First-principles data

Q: What does r2SCAN+rVV10 give for AgHg$_{7}$Cd$_{16}$Se$_{16}$S$_{8}$ (P1)?
A: The incompressibility is 56 GPa.

Q: What does r2SCAN+U give for mullite-type YMn2O5?
A: The incompressibility is 175 GPa.

Q: What does r2SCAN give for Cu$_{3}$V$_{4}$O$_{12}$ (Im$\bar{3}$)?
A: The incompressibility is 243 GPa.

Task: estimate the r2SCAN+rVV10 result for K$_{8}$Pb$_{3}$SnCl$_{16}$ (C2/m).
Answer: incompressibility 21 GPa

Q: What does r2SCAN give for Hf2Co2Zn (P4/mbm)?
A: The incompressibility is 136 GPa.

Q: What does r2SCAN+U give for Sr$_{2}$VO$_{3}$ (P$\bar{3}$m1)?
A: The incompressibility is 116 GPa.

Q: What does r2SCAN give for YNi$_{5}$B$_{2}$ (Immm)?
A: The incompressibility is 196 GPa.

Task: estimate the r2SCAN result for ScIr$_{5}$ (Cmmm).
Answer: incompressibility 292 GPa

Task: estimate the r2SCAN+rVV10 result for Si$_{4}$AsTe$_{5}$ (Immm).
Answer: incompressibility 61 GPa

Task: estimate the r2SCAN result for CaYPd8B2 (P6/mmm).
Answer: incompressibility 146 GPa

Task: estimate the r2SCAN result for Y$_{4}$BiS$_{2}$ (Cmcm).
Answer: incompressibility 78 GPa

Q: What does r2SCAN+U give for xanthiosite (Ni$_{3}$(AsO$_{4}$)$_{2}$)?
A: The incompressibility is 135 GPa.

Task: estimate the r2SCAN+rVV10 result for In$_{4}$SnTe$_{7}$ (Pmn2$_{1}$).
Answer: incompressibility 18 GPa

Task: estimate the r2SCAN result for Ag$_{2}$GaBSe$_{4}$ (I$\bar{4}$).
Answer: incompressibility 66 GPa

Task: estimate the r2SCAN+U result for SrCa$_{3}$Ni$_{4}$(SO$_{4}$)$_{8}$ (C2).
Answer: incompressibility 66 GPa

Task: estimate the r2SCAN+rVV10 result for FeRh$_{5}$Ga$_{4}$ (P4/mmm).
Answer: incompressibility 220 GPa